| formula | symmetry | system | functional | remark | result |
|---|---|---|---|---|---|
| β-Si3N4 | P63/m | Al on Si's site next to Mg on Si's site, charge 0, spin 1/2, about C1 symmetry, nucleus: N with 2 Si at 1.73 Å and 1 Mg at 2.05 Å, with the most spin | HSE06 hybrid DFT | - | isotropic ¹⁴N hyperfine coupling a 21.8 MHz; axial ¹⁴N hyperfine coupling b (A∥ = a + 2b) 33.7 MHz; quadrupole coupling eQVzz/h of ¹⁴N 4.37 MHz; field-gradient asymmetry η 0.67; net spin on the atom (in its Voronoi cell) 0.709 electrons; net s spin on the atom (in its PAW sphere) 0.017 electrons |
| aqueous [Ti(C2H3O3)(OH)(H2O)4]²⁺ ion | - | octahedral, singlet, ligand bound by 1 alcohol O, protonated at carboxyl O; ligand, in any protonation state: glycolate | ωB97M-V/SMD//B3LYP-D4 with no outer waters | - | intrinsic atomic orbital charge on Ti 1.51 e; intrinsic atomic orbital charge on the glycolate ligand -0.11 e; mean intrinsic atomic orbital charge per water ligand 0.21 e; intrinsic atomic orbital charge on the hydroxide ligand -0.24 e; intrinsic atomic orbital charge on the most positive H 0.454 e |
| alpha-CaF2 | - | H_i–Y_Ca complex, global-minimum configuration found for each charge state | HSE06 hybrid DFT | not checked against measurements | relaxation volume (charge 0) 2.6 Å³; slope of the formation energy with tensile biaxial strain in the (001) plane (charge 0, minimum over orientations) -33 meV/%; slope of the formation energy with tensile biaxial strain in the (001) plane (charge 0, maximum over orientations) -13 meV/%; slope of the formation energy with tensile strain under uniaxial stress along [110] (charge 0, minimum over orientations) -8 meV/%; slope of the formation energy with tensile strain under uniaxial stress along [110] (charge 0, maximum over orientations) -3 meV/% |
| isolated slab with 6 metal-atom layers built from bulk antipolar Pbca ZrO2 in the (100) orientation | - | orientation given for a 10.1 × 5.3 × 5.1 Å bulk cell, each surface carrying 1 adsorbed NH3 per 27 Å² | one-shot HSE06 on r²SCAN+rVV10 orbitals and geometries | not checked against measurements; the bare film is only metastable | energy change from the bare film (per NH3 taken up, negative if favorable) -1.284 eV |
| diffusion of the pair of substitutional B and a vacancy on Si sites in bulk C54 TiSi2 | - | - | GGA-PBEsol | the same calculation in r2SCAN missed its lab check | migration barrier 0.96 eV |
| a-InGaZnO (In:Ga:Zn = 2:3:1) | - | In atom (with a share of the trapped electrons; neighbours O at 2.12, 2.12, 2.13 and 2.16 Å; nearest metal Ga at 3.07 Å; 2.04 Å from the defect) at an O vacancy (charge 0; the missing O was bonded to 2 In and 2 Ga; nearest metals Ga at 1.6 Å, In at 2.0 Å, In at 2.2 Å, Ga at 2.2 Å and Zn at 3.5 Å) | r²SCAN ΔSCF | not checked against measurements; a learned potential made the glass | core-level In 3d binding-energy shift (relative to its element's mean in the defect-free film) -0.21 eV |
| A-La2O3 | - | Co_La, charge 0, spin 2, about Cs symmetry, nucleus: La with 7 O at 2.36 to 2.73 Å, 3.96 Å from the atom with the most spin, mean of 2 alike | DD-PBE0 on HSE06 geometries | hardly checked against measurements for such a metal; the isotropic part lacks core polarization | isotropic ¹³⁹La hyperfine coupling a 4.91 MHz; axial ¹³⁹La hyperfine coupling b (A∥ = a + 2b) 0.96 MHz |
| amorphous Ga-Zn mixed oxide with a molar Ga-to-Zn ratio of 1:1 | - | Ga atom (bonded to 4 O; 3.55 Å from the defect) (the lower in coupling of 2 such) at interstitial H (charge +1; as a hydroxyl; nearest metals Zn at 2.4 Å, Ga at 2.4 Å, Zn at 2.4 Å, Ga at 2.6 Å and Zn at 3.0 Å) | HSE06 on r²SCAN geometries | such values missed their lab check; a learned potential made the glass | quadrupole coupling C_Q of ⁷¹Ga -9.0 MHz |
| N(CH3)2 ligand loss, Mo((CH3)3CN)2(N(CH3)2)2(ads) → Mo((CH3)3CN)2(N(CH3)2)(ads) + N(CH3)2(ads), on Mo(110) with 14.3 Zn atoms/nm² preadsorbed | - | surface cell area 1.75 nm² | RPBE//rev-vdW-DF2 | DFT didn't follow the whole path; the reactant is unbound in this method, so this means little | activation barrier from the adsorbed reactant 0.57 eV |
| pre-reaction complex of the gas-phase ligand exchange WH(O)Cl3 + AlH3 → WH2(O)Cl2 + AlH2Cl | - | singlet state | r²SCAN-D4//ωB97X-D3(BJ) | not checked against measurements | enthalpy at 298 K relative to the separated reactants -116.9 kJ/mol |
| Ru at the coherent interface of Ir(111) with Ru(0001) | - | energetically most stable site, one solute per 0.77 nm², matched 1:1 in surface cells, 0° rotated, Ru at 0.5% and 0.5% strain | r2SCAN meta-GGA | an idealized interface, with no sites tried inside the Ru | shortest Ru-Ir distance from the solute 2.70 Å; Bader charge of the Ru solute 0.37 e; Voronoi volume of the Ru solute 14.1 Å³ |
| Zn-doped 3C-SiC (F-43m) with 6.25% of the C sites substituted (3.0×10²¹ cm⁻³) | - | regularly spaced neutral dopants, constrained to the pristine r2SCAN cell, no SO coupling | HSE06 on r²SCAN geometries | not checked against measurements; one dopant per cell can't show mixed charge states | number of free carriers per dopant in the host's bands 0.00 |
| clean Co(0001) | - | surface Co atom (bonded to 9 Co, and to W of the adsorbate; 0.1 Å below the adsorbate-free surface's top heavy atom) beside the adsorbed product of the step WCl5 → WCl4* + Cl*, surface concentration Γ = 1.19 nm⁻² | r²SCAN+rVV10 | the program warned about the relaxation's electronic state; the product may have lower forms | shortest bond length Co-Co 2.37 Å; longest bond length Co-Co 2.54 Å; bond length Co-W (to the adsorbate) 2.26 Å |
| C_Al near the a-Al2O3/a-InGaZnO4 interface | - | 0.1 Å from interface 2 in a-Al2O3, coordinated by 4 O | HSE06 hybrid DFT | one site in one model | net spin moment (charge state +1) 0.00 μB; length of the C atom's shortest bond, to O (charge state +1) 1.267 Å; intrinsic atomic orbital (IAO) charge of the C atom (charge state +1) 0.76 e |
| rutile GeO2 | - | Cr_Ge, total magnetic moment 2 μB for q = 0 and 3 μB for q = -1 | HISS | such values missed their lab check | emission width at 0 K (electron capture at charge 0) 0.67 eV |
| a-InGaZnO (In:Ga:Zn = 4:1:1) | - | O atom (bonded to 4 In; 3.25 Å from the defect) at an O vacancy holding two H (charge 0; as two H on metals; the missing O was bonded to 3 In; nearest metals In at 2.1 Å, In at 2.2 Å, In at 2.2 Å, In at 3.0 Å and In at 3.4 Å) | HSE06 on r²SCAN geometries | such values missed their lab check; a learned potential made the glass | quadrupole coupling C_Q of ¹⁷O -3.30 MHz |
| beta-Ga2O3 | #12 | V_O–Li_Ga complex, charge state +1, S = 1/2, at the Ga site coordinated by 4 O (mean bond length 1.84 Å) and the O site coordinated by 3 Ga (mean bond length 1.91 Å), approximately C1 symmetry | DD-PBE0 on HSE06 geometries | - | net spin on all the Ga atoms -0.02 electrons; net spin on all the Li atoms 0.00 electrons; net spin on all the O atoms 1.02 electrons |
| Si-N cleavage reaction in silicon nitride wet etching by aqueous H2F3⁻ (model cluster Si(NH2)F2-N(SiH3)2) | - | extra explicit waters: 3, etchant: 1 M, mechanism: associative | ωB97M-V/C-PCM//B3LYP-D4 | this method missed its lab check; ωB97M-V's Si-N barriers are far below those from measured etch rates | Gibbs energy barrier at 25 °C (largest rise from the reactants or any minimum reached first) 41.6 kJ/mol; log10 of the Eyring rate per bond in s⁻¹ (25 °C, 1 mol/L of etchant) 5.5 |
| splitting of chemisorbed SiH2F2 into adsorbed SiHF2 and a hydrogen adatom on Si-terminated Mo5Si3(110) | - | - | optB88-vdW//rev-vdW-DF2 | the same calculation in rev-vdW-DF2 missed its lab check; the barrier may be too low, as DFT didn't follow the whole path; it probably has a faster way to split | activation barrier from the adsorbed reactant 0.03 eV; energy of the transition state relative to the gas-phase reactant -1.07 eV |
| α-quartz SiO2 | #154 | K_i–C_O complex, global-minimum configuration found for each charge state | r2SCAN meta-GGA | not checked against measurements | transition level above valence band (+1/0) 2.59 eV |
| baddeleyite-type HfO2 | - | V_O–Mg_Hf complex, O site surrounded by 3 Hf atoms averaging 2.08 Å away, m_tot(q = -1) = 1 μB, m_tot(q = -2) = 0 μB, q = -2 not in its ground-state configuration | r2SCAN meta-GGA | this method missed its lab check | transition level above valence band (-1/-2) 4.33 eV; transition level below conduction band (-1/-2) 0.25 eV |
| 1.4×10²¹ cm⁻³ C-doped GaAlAs2 (P-4m2 host, Ga-site dopant fraction 12.5%) | - | ordered alloy supercell, periodic charge-neutral doping, pristine r2SCAN lattice constants, SOC not included | HSE06 on r²SCAN geometries | not checked against measurements; unreliable, as the coarse k-mesh may polarize the carriers falsely; its carriers are neither clearly free nor bound | magnetic moment per dopant 0.50 μB; magnetic moment on C 0.06 μB; magnetic moment on C's neighbors 0.10 μB |
| wurtzite BeO | - | F_O–F_O complex, charge 0, atom: Be with 1 F at 1.53 Å, 2 O at 1.63 to 1.68 Å and 1 Be at 2.16 Å, 1.4 Å from the defect | PBEsol ΔSCF on r²SCAN geometries | such values missed their lab check, which had only other elements | core-level Be 1s binding-energy shift (relative to the perfect crystal) -0.78 eV |
| HfZrO4 | Pc | Sc on Hf's site next to interstitial H, net spin 0 μB at charge 0 and 1 μB at charge -1 | HSE06 hybrid DFT | one charge is never the lowest (negative U); such values missed their lab check | relaxation energy (charge 0, from the geometry of charge -1) 1.14 eV; Huang Rhys factor (charge 0, from the geometry of charge -1) 22; effective phonon energy (charge 0, along the 0/-1 configuration coordinate) 46 meV; effective phonon energy (charge -1, along the 0/-1 configuration coordinate) 41 meV |
| decomposition of surface-bound NHN to surface-bound NH and nitrogen adatom on Rh(100) | - | - | harmonic transition-state theory on optB88-vdW//rev-vdW-DF2 | the same calculation in rev-vdW-DF2 missed its lab check on barriers | log10 of the forward rate constant in s⁻¹ (200 °C) 5.3; log10 of the forward rate constant in s⁻¹ (300 °C) 6.7; log10 of the forward rate constant in s⁻¹ (400 °C) 7.7; log10 of the backward rate constant in s⁻¹ (300 °C, per site at unit coverages) -2.2 |
| wurtzite GaN | #186 | Mg_Ga–Fe_Ga complex, charge -1, spin 5/2, about Cs symmetry, nucleus: Ga with 4 N at 1.94 to 1.95 Å, 3.19 Å from the atom with the most spin, mean of 2 alike | r²SCAN on HSE06 geometries | - | quadrupole coupling eQVzz/h of ⁶⁹Ga 1.69 MHz; net spin on the atom (in its Voronoi cell) 0.009 electrons |
| cubic Y2O3 | Ia-3 | Al on Y's site next to Ge on Y's site, charge 0, spin 1/2, on the Y site with 6 O at a mean 2.28 Å and the Y site with 6 O at a mean 2.28 Å, about C1 symmetry, nucleus: O with 1 Ge at 1.89 Å and 3 Y at 2.37 to 2.47 Å, 1.89 Å from the atom with the most spin | HSE06 hybrid DFT | this charge is never the stable one | isotropic ¹⁷O hyperfine coupling a -63.6 MHz; axial ¹⁷O hyperfine coupling b (A∥ = a + 2b) -16.5 MHz; quadrupole coupling eQVzz/h of ¹⁷O -4.99 MHz; field-gradient asymmetry η 0.30; net spin on the atom (in its Voronoi cell) 0.104 electrons; net s spin on the atom (in its PAW sphere) 0.008 electrons |
| amorphous SnO2 | - | one Kr atom, at one cell's bottleneck, centred 1.55 Å from the nearest atom of the undisturbed glass, closest contact Kr to O 2.51 Å | rev-vdW-DF2 on r²SCAN+rVV10 geometries | not checked against measurements; a learned potential made the glass; bonds of the glass change; what the saddle joins is unconfirmed; one of the path's saddles is unconfirmed, so the barrier may be too low; a lower path may be missing; the top is approximate, as no saddle converged | barrier to permeation (highest point of the easiest path through the glass, relative to the free gas) 6.59 eV; barrier to diffusion (highest point of the easiest path through the glass, relative to the lowest site) 3.40 eV |
| the reaction Ti(CH3)2(Cp)* → Ti(CH3)2* + (Cp)* on Si/Ti-terminated Ti5Si3(0001) | - | - | r²SCAN+rVV10//rev-vdW-DF2 | the same calculation in rev-vdW-DF2 missed its lab check; run without spin, with rev-vdW-DF2's change with spin added; the program warned about an electronic state; the saddle has no imaginary mode on a rigid slab; the barrier may be far too high, as the path may not begin at the reactant's lowest pose; an earlier saddle may be higher | activation barrier from the adsorbed reactant 0.65 eV |
| P diffusion along the coincident-site Rh(111)/TaN(0001) heterointerface (N-terminated, WC-type TaN) | - | 16:13 surface unit cells, twist angle 13.9°, in-plane strain in TaN of 1.5% and 1.5% | GGA-PBEsol | the same calculation in r2SCAN missed its lab check; an idealized interface | segregation energy from its most stable site in bulk Rh (negative if bound) -0.59 eV |
| MgO in the rock-salt structure with Be occupying 6 of the 16 Mg sites in the cell | - | single SQS, zero stress, space group P1, pseudocubic axes with a ≤ b ≤ c | DFT-LDA | not checked against measurements; the rock-salt cell is probably only metastable; the rock-salt cell is far from its ideal form; includes local shifts around the defects | mean polar displacement of Mg along a 0.000 Å; mean polar displacement of Mg along b 0.060 Å; mean polar displacement of Mg along c 0.055 Å; ionic polarization from formal charges 17.6 μC/cm² |
| (100) face of TiN with no adsorbed species | - | one impact of a neutral 50 eV Ar atom, incident at 75° from the normal, on a line that passes 1.24 Å from N at the top and 1.97 Å from Ti 0.2 Å below the top, slab at 0 K, depths below the host's highest atom, negative above it | r²SCAN molecular dynamics | one trajectory, not a mean | kinetic energy of the projectile (at 25.9 fs) 49.93 eV; kinetic energy of the projectile (at 30.1 fs) 49.87 eV; kinetic energy of the projectile (at 59.6 fs) 47.74 eV; kinetic energy of the projectile (at 70 fs) 43.80 eV; kinetic energy of the projectile (at 86 fs) 43.11 eV; kinetic energy of the projectile (at 121.9 fs) 43.78 eV |